HSE06 ΔSCF on r²SCAN geometries predicts that amorphous InGaZnO4 of low density (5.53 g/cm³) (defect-free, quenched sample 5) (remark: such values missed their lab check; a learned potential made the glass) has a change in the mean binding-energy difference O 1s less In 3d (relative to crystalline In2O3) of 0.23 eV, a change in the mean binding-energy difference O 1s less Ga 2p (relative to crystalline β-Ga2O3) of -0.23 eV and a change in the mean binding-energy difference O 1s less Zn 2p (relative to crystalline ZnO) of -0.22 eV.